An O atom (bonded to 1 In and 2 Ga at 1.81 to 2.09 Å) in amorphous In-Ga-Zn oxide (In:Ga:Zn = 1:4:1) (defect-free, quenched sample 8) was studied in r²SCAN with semicore states (remark: such values missed their lab check; a learned potential made the glass), where its NQCC C_Q for ¹⁷O equals 4.59 MHz.
Within LAK on r²SCAN geometries, an O atom (bonded to 3 Ga at 1.92 to 2.09 Å) in amorphous ternary oxide containing indium and gallium in a mole ratio of 1 to 2 (pristine structure from quench run 5) (remark: such values missed their lab check; a learned potential made the glass) is found to have a NQCC C_Q for ¹⁷O of -3.17 MHz.
An O atom (bonded to 3 Ga; 3.42 Å from the defect) at interstitial H (charge +1; as a hydroxyl; nearest metals Ga at 2.5 Å, Ga at 2.6 Å, In at 2.8 Å, Ga at 2.8 Å and Ga at 2.8 Å) in amorphous In-Ga oxide (In:Ga = 1:5) was studied in LAK on r²SCAN geometries (remark: such values missed their lab check; a learned potential made the glass; includes a lasting rearrangement of the glass), where its NQCC C_Q for ¹⁷O equals 4.71 MHz.
An O atom (bonded to 3 Ga; 2.98 Å from the defect) at interstitial H (charge -1; as a hydroxyl; nearest metals Ga at 2.4 Å, Ga at 2.6 Å, Ga at 2.8 Å, Ga at 2.8 Å and Ga at 2.9 Å) in a-Ga2O3 was studied in HSE06 on r²SCAN geometries (remark: such values missed their lab check; a learned potential made the glass; metals trap two of the electrons), where its NQCC C_Q for ¹⁷O equals 6.42 MHz.